HfTiFe2H2 in Amm2, -0.8% biaxial strain in the (001) plane | PBE | density of states within about 0.2 eV of the Fermi level: 0.752 states/eV per atom | spin polarisation near the Fermi level: -14.36 % | energy relative to the unstrained cell: 1.326 meV/atom | mean in-plane stress, positive in tension: -2.537 GPa
SrHfSb6 in Cm, #8, at 6 GPa | PBE | density of states within about 0.2 eV of the Fermi level: 0.450 states/eV per atom
TiMo2Al in Fm-3m, #225, on the lattice of TiRu2Al | LDA | density of states within about 0.2 eV of the Fermi level: 1.190 states/eV per atom | mean Fermi velocity: 3.648 10⁵ m/s
Mg3B5C in Amm2, #38, -1.2% biaxial strain in the (010) plane | AM05 | density of states within about 0.2 eV of the Fermi level: 0.153 states/eV per atom
MoPBr in P-6m2, #187 | r2SCAN+rVV10 | density of states within about 0.2 eV of the Fermi level: 0.902 states/eV per atom
AuCuSn2 in P-3m1, #164, +1.5% uniaxial strain along [0001] | LAK | density of states within about 0.2 eV of the Fermi level: 0.296 states/eV per atom | mean Fermi velocity: 11.98 10⁵ m/s
Ge2SiC in P3m1, #156 | r²SCAN (remark: doubtful) | density of states within about 0.2 eV of the Fermi level: 0.117 states/eV per atom
NbWSe3Te in P3m1, #156 | vdW-DF | density of states within about 0.2 eV of the Fermi level: 0.526 states/eV per atom